Within LAK on r2SCAN geometries, an O atom (bonded to 1 In and 2 Ga at 1.85 to 2.15 Å) in amorphous In-Ga-Zn oxide (In:Ga:Zn = 2:2:1) (defect-free, quenched sample 5) (remark: such values missed their lab check; a learned potential made the glass) is found to have an oxygen-17 quadrupolar coupling C_Q of 5.13 MHz.

An O atom (bonded to 1 In and 2 Ga; 3.96 Å from the defect) at an O vacancy holding one H (charge -1; as H on metal; the missing O was bonded to 4 In; nearest metals In at 2.1 Å, In at 2.3 Å, In at 2.3 Å, In at 2.6 Å and Ga at 3.1 Å) in amorphous In-Ga-O with In:Ga = 1:1 was studied in r²SCAN (remark: such values missed their lab check; a learned potential made the glass; it may ionize in a larger cell; metals trap two of the electrons, and in HSE06 such forms are almost never as stable as charge +1), where its oxygen-17 quadrupolar coupling C_Q equals 6.11 MHz and its electric-field-gradient (EFG) asymmetry η equals 0.58.

An O atom (bonded to 1 Ga and 2 Zn; 3.91 Å from the defect) at interstitial H (charge +1; as a hydroxyl; nearest metals Zn at 2.4 Å, Zn at 2.4 Å, Zn at 2.4 Å, Ga at 2.4 Å and In at 2.7 Å) in low-density a-InGaZnO4 (ρ = 5.53 g/cm³) was studied in HSE06 on r2SCAN geometries (remark: such values missed their lab check; a learned potential made the glass), where its oxygen-17 quadrupolar coupling C_Q equals 5.56 MHz.

An O atom (bonded to 1 In and 3 Zn; 3.50 Å from the defect) at an O vacancy holding two H (charge 0; as two H on metals; the missing O was bonded to 3 In; nearest metals In at 2.0 Å, In at 2.3 Å, In at 2.8 Å, Zn at 3.5 Å and Zn at 3.6 Å) in amorphous In-Zn oxide (In:Zn = 1:5) was studied in r²SCAN (remark: such values missed their lab check; a learned potential made the glass), where its oxygen-17 quadrupolar coupling C_Q equals 2.61 MHz and its electric-field-gradient (EFG) asymmetry η equals 0.57.